According to r2SCAN meta-GGA, CaPtZnAl2 (I4mm) has a mean atomic volume of 19.0 Å³/atom.

At the WC level, TiCoAl2 (R-3m) shows an average DOS within approximately ±0.2 eV of the Fermi level of 1.174 states/eV per atom, an average band velocity magnitude at EF of 2.196 10⁵ m/s, a degree of spin polarisation around EF of -33.71 % and a highest spin magnetic moment among all atomic sites of 0.922 μ_B.

According to HISS, CsRbTlBi (Imm2) (remark: doubtful: the gap is so narrow that the bands may be inverted) has a hole effective mass mh* harmonically averaged over directions of 0.637 m₀.

At the PET-OMat-S (machine-learned potential) level, the (110) surface of MgYCu2 (Fm-3m) (11.6 Å film) shows a specific surface energy of 0.99 J m-2.

At the DFT (PBEsol) level, lead substituting for indium (Pb_In) (11-fold site) in hexagonal intermetallic Sc3Ni2In4 (#174) (1 in 12) shows a substitution energy E_sub of 0.37 eV.

At the EAM (force field) level, cubic intermetallic MgZrPd2(110) (#225) (9.2 Å film) shows a specific surface energy of 1.36 J m-2.

At the HSE06 hybrid DFT level, bismuth substituting for antimony (Bi_Sb) in hexagonal palladium indium antimonide Pd2InSb (#187) (1 in 8) shows a substitution energy E_sub of 0.33 eV.

At the r2SCAN meta-GGA level, ilmenite-type CoTiO3(0001) (18.4 Å film) shows a magnetization M of 0.60 μ_B/atom.